An O atom (bonded to 2 In, 1 Ga and 1 Zn; to 1 In, 1 Ga and 1 Zn without the defect; 3.08 Å from the defect) at an O vacancy holding one H (charge +1; as H on metal; the missing O was bonded to 1 In, 1 Ga and 2 Zn; nearest metals Zn at 1.9 Å, Zn at 2.0 Å, Ga at 2.1 Å, In at 2.4 Å and In at 3.3 Å) in amorphous multicomponent oxide with In, Ga and Zn cations in a mole ratio of 2:3:1 was studied in LAK on r2SCAN geometries (remark: such values missed their lab check; a learned potential made the glass; the sign means little, as η is near 1), where its quadrupole coupling C_Q of ¹⁷O equals 3.26 MHz. Within PBEsol on HSE06 geometries, the niobium–oxygen complex (Nb<sub>Hf</sub>–O<sub>i</sub>) in monoclinic HfO<sub>2</sub> (charge -2, spin 1/2, about C1 symmetry, nucleus: O with 3 Hf at 2.14 to 2.21 Å and 1 Nb at 2.32 Å, 2.32 Å from the atom with the most spin) is found to have an isotropic ¹⁷O hyperfine coupling a of -0.49 MHz, an axial ¹⁷O hyperfine coupling b (A∥ = a + 2b) of -2.30 MHz, a quadrupole coupling eQVzz/h of ¹⁷O of -0.79 MHz and a net spin on the atom (in its Voronoi cell) of 0.026 electrons. the elementary step Rh(CH<sub>2</sub>CHCH<sub>2</sub>)<sub>3</sub>* → Rh(CH<sub>2</sub>CHCH<sub>2</sub>)<sub>2</sub>* + CH<sub>2</sub>CHCH<sub>2</sub>* on Rh(111) at an O precoverage of 10.2 nm⁻² (1.57 nm² cell) was studied in optB88-vdW//rev-vdW-DF2 (remark: the same calculation in rev-vdW-DF2 missed its lab check on clean surfaces' barriers; an adsorbed state may be short-lived; the path may rise further; only an estimate, as no saddle converged), where its activation barrier from the adsorbed reactant equals 0.25 eV. Within HSE06+D3(BJ)//r2SCAN+rVV10, a single Bi_ad on Si(111) with all top-layer Si atoms singly Cl-terminated (remark: the same calculation in r2SCAN+rVV10 missed its lab check on metal adatoms; the adatom is metastable, as it's lower once it enters or rearranges the surface) is found to have an adsorption energy from the free atom (negative if bound) of -0.242 eV. Within harmonic transition-state theory on RPBE//rev-vdW-DF2, the reaction RuH2(PF3)2* → RuH(PF3)2* + H* on Al/Ru-terminated RuAl(110) is found to have a log10 of the backward rate constant in s⁻¹ (300 °C, per site at unit coverages) of 10.6. Within DFT-r2SCAN, an O atom (bonded to 3 In; 3.58 Å from the defect) at an O vacancy (charge +2; the missing O was bonded to 4 In; nearest metals In at 2.2 Å, In at 2.4 Å, In at 2.5 Å, In at 2.7 Å and In at 3.6 Å) in amorphous multicomponent oxide with In, Ga and Zn cations in a mole ratio of 4:1:1 (remark: such values missed their lab check; a learned potential made the glass) is found to have a quadrupole coupling C_Q of ¹⁷O of 4.00 MHz and a field-gradient asymmetry η of 0.26. Zn(C<sub>2</sub>H<sub>5</sub>)Cl(a) → ZnCl(a) + C<sub>2</sub>H<sub>5</sub>(a) on the iridium (111) surface was studied in harmonic transition-state theory on optB88-vdW//rev-vdW-DF2 (remark: the same calculation in rev-vdW-DF2 missed its lab check on barriers), where its log10 of the backward rate constant in s⁻¹ (300 °C, per site at unit coverages) equals 3.5 and its log10 of the reaction probability per collision from the gas (300 °C) equals 0.0. Within PBE0-D3(BJ)//ωB97X-D3(BJ), ZrCl₄ + (CH₃)₂NNH₂ → Zr(CH₃N(CH₃)NH)Cl₃ + HCl (protonolysis, gas phase) (remark: the same calculation in ωB97M-V missed its lab check on transition metals' reaction enthalpies) is found to have a reaction enthalpy at 298 K of 10.2 kJ/mol. Within a mean-field microkinetic model on rev-vdW-DF2 (worse than guessing on published processes), thermal atomic layer deposition of ZrAl₃ on the Al-terminated (110) surface of D0₂₃ ZrAl₃ using sequential ZrF₄, AlCl₃ and H₂ pulses (doses: 10 Pa for 2 s then 100 Pa for 10 s then 100 Pa for 10 s, with 5 s purges) (remark: this model missed its lab check; no growth of ZrAl3; that may be false, as this functional puts deposition too far uphill; growth may be false, as a reactant would probably just condense) is found to have a net Al growth per cycle (100 °C) of -0.0064 atoms/nm² and a net Zr growth per cycle (100 °C) of 0.00 atoms/nm². The nickel interstitial (Ni<sub>i</sub>) in Al<sub>4</sub>Sb<sub>3</sub>As [P-43m] (an ordered alloy) was studied in r2SCAN+rVV10 (remark: a lower state may be missing), where its unpaired electrons (charge +2) equals 2, its unpaired electrons (charge +1) equals 1, its unpaired electrons (charge 0) equals 0.0, its local moment on the Ni atom (charge +2, in its PAW sphere) equals 1.09 μB and its local moment on the Ni atom (charge +1, in its PAW sphere) equals 0.75 μB. Within PBEsol on HSE06 geometries, the aluminum–nitrogen complex (AlZr–NO) in ZrHfO<sub>4</sub> [Pc] (polar orthorhombic phase, Hf and Zr in alternate (001) planes, charge -1, spin 1/2, on the O site with 1 Hf and 2 Zr at a mean 2.11 Å, about C1 symmetry, nucleus: O with 2 Zr at 2.02 to 2.20 Å and 1 Hf at 2.12 Å, 2.7 Å from the atom with the most spin) is found to have an isotropic ¹⁷O hyperfine coupling a of -11.1 MHz, an axial ¹⁷O hyperfine coupling b (A∥ = a + 2b) of -9.06 MHz, a quadrupole coupling eQVzz/h of ¹⁷O of 1.32 MHz and a net spin on the atom (in its Voronoi cell) of 0.057 electrons. Within G0W0@ωB97X-D3(BJ)//ωB97X-D3(BJ), gaseous BCl(OH) (name: chloro(hydroxo)boron) (remark: not checked against measurements) is found to have a binding energy of occupied level 7 (counted from the highest, with levels of like energy grouped) of 15.4 eV, a binding energy of occupied level 8 (counted from the highest, with levels of like energy grouped) of 15.7 eV, a binding energy of occupied level 9 (counted from the highest, with levels of like energy grouped) of 16.1 eV, a binding energy of occupied level 10 (counted from the highest, with levels of like energy grouped) of 20.1 eV, a binding energy of occupied level 11 (counted from the highest, with levels of like energy grouped) of 25.9 eV and a binding energy of occupied level 12 (counted from the highest, with levels of like energy grouped) of 33.2 eV. An O atom (bonded to 3 In and 1 Ga; 3.00 Å from the defect) at an O vacancy holding one H (charge +1; as H on metal; the missing O was bonded to 4 In; nearest metals In at 2.2 Å, In at 2.4 Å, In at 2.6 Å, In at 2.7 Å and Ga at 2.9 Å) in amorphous In-Ga oxide (In:Ga = 3:1) was studied in LAK on r2SCAN geometries (remark: such values missed their lab check; a learned potential made the glass), where its quadrupole coupling C_Q of ¹⁷O equals 1.70 MHz. Within DFT-HSE06, the magnesium–carbon complex (Mg<sub>C</sub>–C<sub>i</sub>) in C [Fd-3m] (charge -1, spin 1/2, about Cs symmetry, nucleus: C with 3 C at 1.34 to 1.41 Å, part of the defect and with the most spin) is found to have an isotropic ¹³C hyperfine coupling a of 86.5 MHz, an axial ¹³C hyperfine coupling b (A∥ = a + 2b) of 79.9 MHz, a net spin on the atom (in its Voronoi cell) of 0.663 electrons, a net s spin on the atom (in its PAW sphere) of 0.026 electrons and a net p spin on the atom (in its PAW sphere) of 0.430 electrons. Within PBEsol ΔSCF on HSE06 geometries, an O atom (bonded to 2 Si at 1.61 to 1.62 Å with an angle of 153°; 2.5 Å from the defect's centre; 4.9 Å into the amorphous SiO2 from the other interface) at an O vacancy (charge 0; 5.5 Å into the amorphous SiO2 from the interface) in a stack of SiO<sub>2</sub> on (110)-oriented Si (remark: atoms' shifts narrowly missed their lab check; one small model of the interface) is found to have a core-level O 1s binding-energy shift (relative to the same atom without the defect) of -0.12 eV, an initial-state part of the O 1s shift (relative to the same atom without the defect) of 0.14 eV and a final-state (screening) part of the O 1s shift (relative to the same atom without the defect) of -0.26 eV. A vacancy on the phosphorus sublattice (VP) in GaP (net spin 0 μB at charge +1 and 1 μB at charge 0) was studied in DFT-r2SCAN (remark: one charge is never the lowest (negative U)), where its mass-weighted displacement ΔQ between the charge states (+1/0) equals 6.87 amu^½ Å and its largest displacement of an atom between the charge states (+1/0) equals 0.62 Å. the gas-phase oxygen transfer Ru(cymene) + N2O → RuO(cymene) + N2 (cymene: p-cymene) was studied in PW6B95-D3(BJ)//ωB97X-D3(BJ) (ωB97X-V for some structures) (remark: the same calculation in ωB97M-V missed its lab check on activation energies; a lower saddle may exist; a far lower saddle may exist), where its activation enthalpy at 298 K (from separated reactants, singlet path) equals -24.0 kJ/mol. Within TASK, a polar-face SiO<sub>2</sub>/4H-SiC structure with one Si atom near the interface replaced by La (0.9 Å into the 4H-SiC from interface 2, the C face, (000-1), of 4H-SiC against SiO2, at a site bonded to 4 C) (remark: one site in one model; includes a wider rearrangement of the stack) is found to have a transition level above valence band of 4H-SiC (+1/0) of 0.65 eV and a transition level above valence band of 4H-SiC (0/-1) of 1.62 eV. the reaction of GeH<sub>4</sub> with Si<sub>2</sub>Cl<sub>6</sub> to form GeH<sub>3</sub>SiCl<sub>3</sub> and SiHCl<sub>3</sub> in the gas phase was studied in transition-state theory with Eckart tunneling on PW6B95-D3(BJ)//ωB97X-D3(BJ) (remark: not checked against measurements), where its log10 of the rate constant in cm³ molecule⁻¹ s⁻¹ (100 °C, high-pressure limit) equals -49.2, its log10 of the rate constant in cm³ molecule⁻¹ s⁻¹ (200 °C, high-pressure limit) equals -41.6, its log10 of the rate constant in cm³ molecule⁻¹ s⁻¹ (300 °C, high-pressure limit) equals -36.6 and its log10 of the rate constant in cm³ molecule⁻¹ s⁻¹ (400 °C, high-pressure limit) equals -33.0. Within PBEsol on r2SCAN+rVV10 geometries, a vacuum-separated HfO<sub>2</sub> (111) slab containing 6 cation planes and constructed from the non-centrosymmetric orthorhombic structure (space group Pca2_1) (polar axis c, 1×2 cell, with 2 × (OH⁻ added on the positive face and H⁺ added on the negative face), doped with 2 Al for Hf and 1 O vacancy per 90 Å² cell, dopants in the outermost cation layer at the polarization's positive face) (remark: not checked against measurements; includes a lasting rearrangement of the host) is found to have a solution energy (taking up corundum and giving off monoclinic HfO2) of 0.295 eV per Al. the gas-phase reaction CuCp(CNMe) → CuCp + CNMe (CNMe: methyl isocyanide) was studied in a collision-limit estimate on ωB97M-V//PBE0-D3(BJ) (remark: not checked against measurements; unsure, as CCSD(T) disagrees), where its log10 of an upper bound on the high-pressure rate constant in s⁻¹ (200 °C) equals -3.9, its log10 of an upper bound on the high-pressure rate constant in s⁻¹ (300 °C) equals -0.1 and its log10 of an upper bound on the high-pressure rate constant in s⁻¹ (400 °C) equals 2.6. Within ωB97M-V/C-PCM//B3LYP-D4, H<sub>3</sub>PO<sub>4</sub>-mediated Al–N bond scission in the AlN model cluster Al(OH)F(H<sub>2</sub>O)-NHAl(OH)<sub>2</sub>(H<sub>2</sub>O) in water (3 further explicit waters, etchant at 1 mol/L, a path on which the metal first binds the new group) (remark: this method missed its lab check; includes the metal's uptake of water; the metal may hold too few waters; forms with a further bridge, which can be much lower, were left out) is found to have a Gibbs energy of the reactant complex relative to the separated reactants (25 °C) of -23.5 kJ/mol, a Gibbs energy of the first transition state relative to the separated reactants (Al-O forms, 25 °C) of -24.7 kJ/mol, a Gibbs energy of the intermediate relative to the separated reactants (with the bond whole and a new group other than water on the metal, 25 °C) of -86.8 kJ/mol and a Gibbs energy of the product complex relative to the separated reactants (25 °C) of -118.3 kJ/mol. W_Ga + H near the interface of amorphous SiO<sub>2</sub> on amorphous InGaZnO<sub>4</sub> (0.3 Å into the amorphous InGaZnO4 from interface 1) was studied in DFT-HSE06 (remark: one site in one model; the passivant doesn't stay bonded at the defect; its depth differs with its charge; not checked against measurements), where its binding energy (positive if bound) relative to a free H atom (charge +3 before and after) equals 3.64 eV, its binding energy (positive if bound) relative to a free H atom (charge +2 before and after) equals 3.31 eV and its binding energy (positive if bound) relative to a free H atom (Fermi level at the CBM of amorphous InGaZnO4) equals 3.21 eV. A C atom (in C6H20AlN3; bonded to 3 H and N; C-N 1.45 Å) of reacted Al(NMe2)3 (turned into C6H20AlN3 (with H2 from the slab, on O)) on α-quartz SiO2(0001) with 9.7 geminal silanols per nm² (coverage 0.70 per nm²) was studied in r2SCAN ΔSCF on r2SCAN+rVV10 geometries (remark: not checked against measurements; other products may be lower), where its core-level C 1s binding-energy shift (relative to C bonded to 3 H and N in gaseous Al(NMe2)3) equals 0.13 eV, its initial-state part of the C 1s shift (relative to C bonded to 3 H and N in gaseous Al(NMe2)3) equals 0.81 eV and its final-state (screening) part of the C 1s shift (relative to C bonded to 3 H and N in gaseous Al(NMe2)3) equals -0.68 eV.